Calculated properties

r2SCAN run on c-Si (Fd-3m) containing 1.5×10²¹ O atoms per cm³ on lattice sites (3.12 at.%), periodic array of neutral dopants, at the undoped r2SCAN lattice, site symmetry mm2 (remark: not checked against measurements; the host is distorted throughout the cell) finished: average distance from O to its nearest neighbors = 2.370 Å, shortest O nearest-neighbor distance = 1.689 Å, d_max(O–NN) = 3.052 Å, O off-centering distance = 1.09 Å, avg. NN bond length of the replaced host atom (undoped) = 2.357 Å, calculated change in E_g due only to the lattice strain from the dopants = -0.035 eV
HSE06 ΔSCF on r²SCAN+rVV10 geometries run on bare monoclinic ZrO2(-111), C atom (in C3H5O2; bonded to 3 H and C) of reacted EtCOOH (split into C3H5O2 (on Zr) and H (on O)), coverage 0.75 per nm² (remark: its lab check passed, but had no case like this; other products may be lower) finished: BE(C 1s) relative to E_vac of the surface prior to adsorption (single-line experimental calibration) = 290.11 eV
HSE06 on r²SCAN geometries run on amorphous In-Ga oxide (In:Ga = 1:1), O vacancy holding one H (charge 0; as H on metal; the missing O was bonded to 3 In and 1 Ga; nearest metals Ga at 1.7 Å, In at 2.2 Å, In at 2.7 Å, In at 2.8 Å and Ga at 3.5 Å) (remark: not checked against measurements; a learned potential made the glass; this form is never the stable one in HSE06) finished: standard deviation of the full EPR spectrum due to In, Ga and H hyperfine splittings = 119.5 mT, square root of the second central moment of the full EPR spectrum due to In, Ga and H hyperfine interactions without the nucleus contributing most = 80.8 mT, fractional spin participation ratio in a supercell of approximately 180 atoms = 0.034
harmonic transition-state theory on optB88-vdW//rev-vdW-DF2 run on CH2OH* → CHOH* + H* on Al/Ru-terminated RuAl(110) (remark: the same calculation in rev-vdW-DF2 missed its lab check on barriers) finished: log10 k_fwd (s⁻¹) at 200 °C = 12.7, log10 k_fwd (s⁻¹) at 300 °C = 12.8, log10 k_fwd (s⁻¹) at 400 °C = 12.8, log10 of the reverse rate constant in s⁻¹ at 300 °C, per site at unit coverages = 6.9
r2SCAN run on lithium and titanium co-doped GaN, rocksalt phase, at 8.33% and 16.7% of the cation sites, respectively, stress-free, one quasi-random Ga36Ti8Li4N48 cell (remark: the same calculation in HSE06 missed its lab check) finished: calculated bandgap energy (counting any defect levels) = 1.58 eV
HSE06 on r²SCAN geometries run on amorphous Ga-Zn-O with Ga:Zn = 1:5, O atom (bonded to 4 Zn at 1.94 to 2.09 Å), defect-free, quenched sample 6 (remark: such values missed their lab check; a learned potential made the glass) finished: ¹⁷O quadrupolar coupling constant C_Q = 1.84 MHz
r2SCAN run on amorphous-phase In2O3, O atom (bonded to 4 In; 3.07 Å from the defect) at an O vacancy with one H 3.3 Å away (charge -1; as H on metal; the missing O was bonded to 3 In; the metals nearest to the vacant site are In at 1.4 Å, In at 1.9 Å, In at 2.3 Å, In at 3.1 Å and In at 3.8 Å) (remark: not checked against measurements; a learned potential made the glass; metals trap two of the electrons, and in HSE06 such forms are almost never as stable as charge +1; without the cell's charged background, about 0.2 eV higher per unit of positive charge; with the core hole its sign may differ) finished: initial-state ΔBE(O 1s) vs. the O mean in the defect-free film = 0.24 eV, O 1s BE shift (initial state only, same atom, defective minus pristine) = 0.04 eV
r²SCAN+rVV10 run on single Mn atom adsorbed on Nb(110) (remark: this method missed its lab check on barriers) finished: adatom migration barrier for hopping in the most favorable direction = 0.217 eV